Computed values

[r²SCAN] NbN (space group P-6m2), Pd on Nb's site (remark: not checked against measurements): solution energy of Pd relative to bulk Pd and bulk Nb = 4.08 eV
[r²SCAN+rVV10] β-Si3N4(10-10) surface with NH2 and NH densities of 4.5 and 4.5 per nm², after 4.5 HF per nm² were adsorbed, 1.32 nm² slab cell: mean Bader charge before modification of surface N bonded to 1 H of the added atoms = -1.57 e, mean net atomic charge (Bader) after modification, surface N with 1 added H neighbors = -1.12 e
[HSE] near-interface oxygen vacancy in a-La2O3/a-SiO2, 4-coordinated site (all La) in amorphous La2O3, 1.5 Å away from interface 2 (remark: one site in one model; a nearby site is lower; a lower state of another sort isn't counted; not converged with the cell's size; a lower structure may be missing; this method missed its lab check): thermodynamic transition level ε(+2/+1) relative to the valence band maximum of amorphous La2O3 = 3.47 eV, trap level (+2/+1) below EC of a-La2O3 = 1.25 eV, thermodynamic transition level ε(+2/+1) relative to the valence band maximum of amorphous SiO2 = 5.61 eV, trap level (+2/+1) below EC of a-SiO2 = 1.86 eV
[r²SCAN+rVV10] amorphous InGaZnO4 with 6.9 OH per nm², band of the symmetric C-H stretch of CH3 bonded to Ga (one mode per cell) at the reacting site after the step O-GaMe2* + H2O → O-GaMe(OH)* + CH4 (earlier: GaMe3 binds at O-H and loses Me as CH4), 1.2 nm² cell (remark: one small patch, and a learned potential made the glass; the product may have lower forms): bond length averaged over the stretching bonds = 1.091 Å, longitudinal Cartesian force constant between the bonded atoms = 30.8 eV/Å²